First-principles data

Task: estimate the vdW-DF2 result for a neutral vacancy on the Cu sublattice in cubic Ni3CuAl4 [Im-3m] (32-atom supercell, referenced to the pure elements) (remark: doubtful: it includes the strain energy of another functional's geometry).
Answer: formation energy E_f -0.38 eV

Task: estimate the r2SCAN result for a neutral B vacancy in SrB2NbO6 [R-3] (30-atom cell, from the pure elements).
Answer: formation energy E_f -1.07 eV

Task: estimate the r2SCAN result for neutral antisite Ru on the Co sublattice (site 2 of 2) in orthorhombic MoRu4Co3 [Cmm2] (32-atom supercell, referenced to the pure elements) (remark: doubtful).
Answer: formation energy E_f -0.55 eV

Task: estimate the r2SCAN result for a neutral Al vacancy in Ti2MnFeRh2Al2 [P-4m2] (32-atom cell, from the pure elements) (remark: doubtful).
Answer: formation energy E_f 3.07 eV

Q: What does PBEsol give for a neutral Zn-on-V antisite in V2Ir3Zn [P4/mmm] (24-atom cell, from the pure elements)?
A: The formation energy E_f is 0.77 eV.

Q: What does PET-MAD-S 1.6 (machine-learned potential) give for a neutral N interstitial in MgRhCu2 [P4/mmm] (32-atom cell, from the pure elements)?
A: The formation energy E_f is 0.74 eV.

Task: estimate the r²SCAN+D3(BJ)+SOC result for neutral antisite Sn on the Pt sublattice (next to 4 Pd and 8 Pt) in tetragonal Pt6PdSn [P4/mmm] (32-atom supercell, referenced to the pure elements) (remark: doubtful).
Answer: formation energy E_f -1.19 eV

Task: estimate the HSE06 result for a neutral vacancy on the O sublattice in trigonal PtPbAsO6 [P312] (27-atom supercell, referenced to the pure elements) (remark: doubtful: it includes the strain energy of another functional's geometry).
Answer: formation energy E_f 0.86 eV